An O atom (of a hydroxyl; neighbours Ga at 1.95 Å (which has 4 O), In at 2.24 Å (6 O), In at 2.57 Å (5 O); H at 0.969 Å; 0.97 Å from the defect) at interstitial H (charge +1; as a hydroxyl; nearest metals Ga at 2.5 Å, In at 2.6 Å, In at 2.8 Å, Zn at 2.8 Å and Ga at 2.8 Å) in amorphous form of InGaZnO4 (1 eV broadening, energies calibrated against the measured ZnO peak) was studied in LAK with a full core hole on r2SCAN geometries (remark: not checked against measurements; a learned potential made the glass), where its O K-edge σ_abs at peak 1 of 3 equals 1.72 Mb, its maximum cross-section σ_max of O K-edge absorption peak 2 of 3 equals 1.02 Mb and its oxygen K-edge X-ray absorption cross section at peak 3 of 3 equals 0.46 Mb.